Calculated properties

Crystal	Symmetry	Case	Theory	Remark	Result
amorphous In-Ga-Zn-O (In:Ga:Zn = 4:1:1)	-	In atom (bonded to 5 O; 3.42 Å from the defect) at interstitial H (charge +1; as a hydroxyl; nearest metals Ga at 2.3 Å, Ga at 2.6 Å, In at 2.7 Å, Zn at 3.2 Å and In at 3.2 Å)	HSE06 on r2SCAN geometries	such values missed their lab check, which had only other elements; a learned potential made the glass	¹¹⁵In quadrupole coupling C_Q (eQV_zz/h) 292 MHz
HfO2	Pca21	La on Hf's site next to Ta on Hf's site, charge -1, spin 1/2, about C1 symmetry, nucleus: La with 8 O at 2.21 to 2.89 Å, part of the defect, 3.57 Å from the atom with the most spin	r2SCAN on HSE06 geometries	hardly checked against measurements for such a metal; the electron may be partly the host's own; the isotropic part lacks core polarization	A_iso(¹³⁹La) -9.10 MHz; ¹³⁹La dipolar hyperfine term A_dip (A∥ = A_iso + 2A_dip) 1.14 MHz
the reaction Ni(CH2CHCH)(Cp)* → Ni(Cp)* + CH2CHCH* on Al-terminated NiAl(100)	-	-	harmonic transition-state theory on r2SCAN+rVV10//rev-vdW-DF2	the same calculation in rev-vdW-DF2 missed its lab check on barriers; an earlier saddle may be higher	log10(k_f/s⁻¹) at 200 °C 11.4; log10(k_f/s⁻¹) at 300 °C 11.8; log10(k_f/s⁻¹) at 400 °C 12.1; log10 of the backward rate constant in site⁻¹ s⁻¹ at 300 °C and unit coverages 3.5
α-quartz silicon(IV) oxide	P3221, no. 154	sodium–germanium defect pair (Na_i–Ge_Si), net magnetization 1 μB (q = 0), 0 μB (q = -1), metastable geometry for q = -1	r2SCAN meta-GGA	one charge is never the lowest (negative U); such values missed their lab check	Franck–Condon shift d_FC in charge state 0, from the geometry of charge state -1 1.70 eV; Huang–Rhys factor S for relaxation in charge state 0 from the geometry of charge state -1 40; effective harmonic phonon energy of the q = 0 potential energy curve in the 0/-1 configuration coordinate diagram 36 meV; Franck–Condon shift d_FC in charge state -1, from the geometry of charge state 0 1.71 eV; Huang–Rhys factor S for relaxation in charge state -1 from the geometry of charge state 0 44; effective harmonic phonon energy of the q = -1 potential energy curve in the 0/-1 configuration coordinate diagram 34 meV
indium- and yttrium-codoped wurtzite AlN, with 12.5% and 12.5% of cation sites occupied, respectively	-	zero stress, one Al36In6Y6N48 SQS supercell, coherent switching path through the planar layered-hexagonal structure	DFT-LDA	not checked against measurements	energy barrier to polarisation reversal, ΔE_b 217.5 meV per formula unit; ΔE between final and initial polarization states, E_final − E_initial, with dopants kept on their original sites 0.7 meV per formula unit; spontaneous polarization P_s (half the switched charge along c) 122.4 μC/cm²
Si dangling bond backed by two O and one Si near the SiO2/Si(111) interface	-	1.4 Å into the amorphous SiO2 from interface 1, total charge 0, reaction: Si• + HCl → Si-Cl + H	r2SCAN meta-GGA	one path at one site in one model; the released atom ends up bonded, not free; the start was held apart, and is no minimum; more than one step, with one saddle converged; the path dips below its start; only H's modes are counted; not checked against measurements	forward-barrier shift from zero-point motion with hydrogen -0.153 eV; zero-point energy correction to the forward activation energy, with deuterium -0.109 eV; change in reverse barrier height due to zero-point energy, H case -0.145 eV; zero-point energy correction to the reverse barrier for deuterium -0.102 eV; ZPE(final state) − ZPE(initial state), H isotope -0.009 eV; reaction ZPE change, products minus reactants, with D -0.006 eV
Ni2Si	Pnma	Na on Ni's site, the lowest of the inequivalent sites	r2SCAN meta-GGA	not checked against measurements	Na impurity formation energy, referenced to bulk Na and bulk Ni 2.66 eV
layered hexagonal GaN alloyed with Gd (33.3% of the cation sublattice), flat layers imposed	-	in-plane lattice fixed to that of wurtzite (0001) at 0% biaxial strain, one Ga32Gd16N48 special quasirandom structure	HSE06 on r2SCAN+rVV10 geometries	not checked against measurements	energy relative to the wurtzite film 353.1 meV per formula unit
Co diffusion in bulk fcc Ir	-	-	RPBE	the same calculation in r2SCAN missed its lab check	energy of substitutional Co relative to the lowest-energy Co configuration there 0.00 eV; energy of the Co_Ir–V_Ir pair relative to the most stable Co state there 1.58 eV
wurtzite gallium mononitride	P63mc, no. 186	iron interstitial (Fe_i), net magnetization 4 μB (q = +2), 3 μB (q = +1)	DD-r2SCAN	-	ΔQ (+2/+1) 1.92 amu^½ Å; ΔR_max between charge states +2 and +1 0.13 Å
bond-breaking step RhCl3* → RhCl2* + Cl* on hydrogen-precovered rhodium (111), 11.9 H nm⁻²	-	simulation cell of 1.01 nm² in the surface plane	rev-vdW-DF2	this method missed its lab check on clean surfaces' barriers; the clean surface's value is doubtful	transition-state energy relative to that on the clean surface, both referenced to the gas phase 1.04 eV
CaCuSn	Imm2, no. 44	structure optimized with r2SCAN, axes chosen so that b > c > a	HSE06 hybrid DFT	-	areal ballistic conductance for transport normal to the (111) plane 0.340 ×10¹⁵ S/m²
hydroxylated m-ZrO2 (-111) facet with 4.5 bridging OH groups per nm²	-	ordered monolayer of the silanetriol C6H8O3Si (O-H* + R-Si(OH)3 → O-Si(OH)2R* + H2O, R = phenyl)	optB88-vdW on rev-vdW-DF2 geometries	not checked against measurements; the silanes aren't cross-linked; a small difference, which magnifies errors; at one density or more, includes a rearrangement of the surface; at one density or more, protons moved, so the layer isn't quite the equation's product	energy change per molecule added on taking the packing density from 2.25 to 4.51 per nm² (negative if energy is released) -1.2 eV
low-density a-InGaZnO4 (ρ = 5.24 g/cm³)	-	O atom (bonded to 2 In and 1 Zn; 3.72 Å from the defect) at interstitial H (charge +1; as a hydroxyl; nearest metals Zn at 2.5 Å, Zn at 2.6 Å, Ga at 3.3 Å, Zn at 3.4 Å and In at 3.4 Å)	HSE06 on r2SCAN geometries	such values missed their lab check; a learned potential made the glass; includes a lasting rearrangement of the glass; the sign means little, as η is near 1	¹⁷O C_Q 5.66 MHz
germanium-I	-	technetium at a substitutional site (Tc_Ge), lowest-energy configuration for each charge state	DD-r2SCAN	-	relaxation volume in charge state 0 0.0 Å3; lower bound over defect orientations of the formation energy change per unit tensile biaxial strain in the (001) plane, defect charge 0 -5 meV/%; maximum dE_f/dε over defect orientations for biaxial tensile strain in the (001) plane, charge state 0 11 meV/%; strain derivative of the defect formation energy for uniaxial stress along [110] (tensile strain positive), charge state 0, minimum over defect orientations -3 meV/%; maximum ∂E_form/∂ε over orientations, uniaxial tension along [110] with lateral relaxation, charge state 0 5 meV/%
cubic calcium difluoride	-	gold interstitial (Au_i), optimal growth conditions for doping, Au at 0 eV on a chemical-potential scale where the pure element is 0	r2SCAN with HSE06 band edges	a lower state may be missing; not checked against measurements	formation energy (charge +1, Fermi level at VBM) 0.55 eV; formation energy (charge 0, Fermi level at VBM) 6.31 eV; midgap formation energy 5.27 eV
the aqueous cleavage of the In-O bond of In(OH)2(H2O)-OIn(OH)2(H2O) (a cluster model of In2O3) by F⁻	-	3 further explicit waters, etchant at 1 mol/L, a path on which the metal first binds the new group	LC-ωPBE-D3(BJ)/SMD//B3LYP-D4	this method missed its lab check; includes the metal's uptake of water; the metal may hold too few waters; forms with a further bridge, which can be much lower, were left out	ΔG_RC relative to isolated reactants (T = 25 °C) -27.5 kJ/mol; Gibbs energy of activation Δ‡G for TS1 measured from the isolated reactants (formation of the In-F bond, 25 °C) 3.8 kJ/mol; Gibbs free energy of the intermediate (bond intact, new non-water ligand on the metal) relative to the separated reactants at 25 °C -32.8 kJ/mol; ΔG‡(TS2) with respect to the separated reactants for In–O bond scission at 25 °C 3.0 kJ/mol; G_rel of the product complex (25 °C, reference: infinitely separated reactants) -9.2 kJ/mol
amorphous oxide of In and Ga in the atomic ratio 2:1	-	O atom (bonded to 3 In and 1 Ga; 3.12 Å from the defect) at an O vacancy holding one H (charge -1; as H on metal; the missing O was bonded to 2 In and 1 Ga; nearest metals Ga at 1.9 Å, In at 2.1 Å, In at 2.3 Å, In at 3.2 Å and Ga at 3.3 Å)	HSE06 on r2SCAN geometries	such values missed their lab check; a learned potential made the glass; metals trap two of the electrons, and in HSE06 such forms are almost never as stable as charge +1; the sign means little, as η is near 1	¹⁷O C_Q 1.72 MHz
diffusion of the interstitial O along the coincidence interface of Al-terminated θ-CuAl2(001) with TiN(001)	-	1:4 surface unit cells, twist angle 0°, in-plane strain in TiN of 0.3% and 0.3%	r2SCAN meta-GGA	this method missed its lab check; an idealized interface	energy of the defect at the boundary minus that of the same defect in bulk CuAl2 -0.26 eV
zinc and silicon co-doped AlN, hexagonal BN-like polymorph with planarity enforced, 16.7% and 16.7% of cation sites respectively	-	in-plane lattice fixed to that of wurtzite (0001) at +3% biaxial strain, one Al32Zn8Si8N48 special quasirandom structure	DFT (PBEsol)	not checked against measurements	energy relative to the wurtzite film 283.6 meV per formula unit
4H-carborundum	P63mc, no. 186	fluorine–vacancy defect pair (F_i–V_Si), hexagonal Si site, spin moment 1 μB in charge state 0 and 2 μB in charge state -1	DD-r2SCAN	the spin is unsure; may be a broken-symmetry spin state; such values missed their lab check	Franck–Condon shift d_FC in charge state 0, from the geometry of charge state -1 0.43 eV; Huang–Rhys factor S for relaxation in charge state 0 from the geometry of charge state -1 9.0; effective harmonic phonon energy of the q = 0 potential energy curve in the 0/-1 configuration coordinate diagram 42 meV; Franck–Condon shift d_FC in charge state -1, from the geometry of charge state 0 0.28 eV; Huang–Rhys factor S for relaxation in charge state -1 from the geometry of charge state 0 6.2; effective harmonic phonon energy of the q = -1 potential energy curve in the 0/-1 configuration coordinate diagram 36 meV
protonolysis reaction ZrF4 + CH3CH(CH3)OH → Zr(CH3CH(CH3)O)F3 + HF in the gas phase	-	-	r2SCAN-D4//ωB97X-D3(BJ)	the same calculation in ωB97M-V missed its lab check on transition metals' reaction enthalpies	heat of reaction ΔH at 298 K 30.1 kJ/mol
a-Ga2O3	-	O atom (bonded to 3 Ga; 2.93 Å from the defect) at an O vacancy holding two H (charge 0; as two H on metals; the missing O was bonded to 3 Ga; nearest metals Ga at 1.9 Å, Ga at 2.2 Å, Ga at 2.6 Å, Ga at 2.7 Å and Ga at 2.9 Å)	HSE06 on r2SCAN geometries	such values missed their lab check; a learned potential made the glass	¹⁷O C_Q 5.19 MHz
the reaction Ni(tmeda)Cl2* + Al(CH3)3* → Ni(tmeda)Cl* + Al(CH3)3Cl* on Ni(111)	-	tmeda: tetramethylethylenediamine	optB88-vdW//rev-vdW-DF2	this method puts whole depositions too far uphill; a bond is so stretched that an adsorbate may be little more than its pieces	energy of reaction with all species adsorbed separately -0.95 eV
surface reaction AlH2Cl* → AlH2* + Cl* over η2-CuAl(001) (Al/Cu termination, b < c < a setting)	-	-	r2SCAN+rVV10//rev-vdW-DF2	this method puts whole depositions too far uphill	energy of reaction with all species adsorbed separately 0.09 eV
Si2N2O (amorphous)	-	reaction Si-O + CH3OH → Si-OCH3 + H-O of one molecule with one Si-O bond, attack at the Si of one SiO1N3 unit, 1.64 Å bond taken as typical, leaving O shared by 2 Si with a bridging angle of 114°	transition-state theory on r2SCAN+rVV10	not checked against measurements; a learned potential made the glass; other bonds change too; includes the molecule's move from another atom, where it may react more easily; the attacked bond doesn't fully break; a higher saddle may lie on the way; no tunnelling or back reaction	log10(A/s⁻¹) at 25 °C (ZPE term included in A) 15.1; log10 of the rate constant in s⁻¹ from the pre-reaction complex at 400 °C 0.8; log10(A/s⁻¹) at 400 °C (ZPE term included in A) 14.3; log10 of the rate constant in s⁻¹ from the pre-reaction complex at 900 °C 6.4; log10(A/s⁻¹) at 900 °C (ZPE term included in A) 14.1
bare (110)-oriented Mo	-	band of the symmetric Si-C stretch of CH3 bonded to Mo and Si (one mode per cell) at the reacting site before the step F* + SiMe3* → SiMe3F (earlier: SiMe3F dissociates at its bond to F), lateral cell size 1.1 nm²	r2SCAN+rVV10	not checked against measurements	IR intensity per cell with the field normal to the surface 3.3 km/mol
SiHCl3* → SiCl3* + H* step on Si-terminated t-MoSi2(112) at a C6H6 precoverage of 1.8 nm⁻²	-	simulation cell of 1.65 nm² in the surface plane	harmonic transition-state theory on r2SCAN+rVV10//rev-vdW-DF2	the same calculation in rev-vdW-DF2 missed its lab check on clean surfaces' barriers; only an estimate, as no saddle converged; may be too fast, as any rise to the separated fragments isn't counted	log10(k_f/s⁻¹) at 200 °C 6.5; log10(k_f/s⁻¹) at 300 °C 7.5; log10(k_f/s⁻¹) at 400 °C 8.2
HfZrO4	Pc	Al on Hf's site next to W on Hf's site, polar orthorhombic phase, Hf and Zr in alternate (001) planes, charge 0, spin 1/2, about C1 symmetry, nucleus: O with 1 W at 1.94 Å, 1 Zr at 2.21 Å and 1 Hf at 2.24 Å, 1.94 Å from the atom with the most spin	r2SCAN on HSE06 geometries	-	nuclear quadrupole coupling constant of ¹⁷O 3.63 MHz; net spin within the atom's Voronoi cell 0.064 electrons
one Sr atom on free-standing monolayer 1T-PtS2 with one S vacancy in the upper face	-	-	HSE06+rVV10 on r2SCAN+rVV10 geometries	not checked against measurements; assumes that the spin changes freely	penetration barrier from above, relative to the landing site 2.92 eV; bottom-to-top penetration barrier (E_b) from the as-landed adsorbed state 2.95 eV
hydroxylated rutile SnO2(110) with 4.7 terminal and 4.7 bridging OH groups per nm²	-	reaction O-H* + GaCl3 → O-GaCl2* + HCl (first ligand exchange), 1.29 nm² slab cell	r2SCAN+rVV10	sensitive to the slab's thickness	Bader charge on the reacting H atom in the transition state 0.51 e; Bader charge on the reacting Ga atom in the transition state 1.80 e; Bader charge on the reacting Cl atom in the transition state -0.58 e
short-circuited Mo(110)/Pca2_1-ZrO2(001)/Mo(110) heterostructure	-	8 cation planes thick, bcc Mo strained to fit the film, abrupt single-domain model, polarization counted from cubic fluorite, with 1 O removed for each outermost cation at its top interface, at the bottom electrode	r2SCAN+rVV10	this method missed its lab check; includes any change in the interface's bonding	switching-induced shift of the electron injection barrier (P away from minus toward the electrode) -0.11 eV; effective screening length λ_eff -0.010 Å